- Ti<sub>2</sub>ScN<sub>2</sub> (103) (#71): DFT (r2SCAN) surface energy 1.6 J/m2